Q: What does r²SCAN give for Sn substituting for Al at the Σ5 (310)[001] symmetric tilt grain boundary in θ-CuAl2 (1.1 solute atoms per nm²) (remark: not checked against measurements; may include another fault beside the boundary)?
A: The most-stable-site segregation energy, bulk CuAl2 same-site reference, negative when bound is -0.27 eV.